First-principles data

When a surface Ru atom (bonded to 9 Ru, and to O of the adsorbate; 1.2 Å below the adsorbate-free surface's top heavy atom) beside intact adsorbed Si(nPr)(OMe)3 on O(2×2)/Ru(0001) surface with hcp-site O at 1/4 ML coverage (adsorption density 0.57 nm⁻²) is calculated with RPBE ΔSCF on r²SCAN+rVV10 geometries (remark: its lab check passed, but had no case like this), the BE(Ru 3d5/2) relative to the Fermi edge with single-line experimental calibration is 279.64 eV and the Ru 3d5/2 chemical shift referenced to the substrate's own Ru 3d5/2 line is -0.36 eV.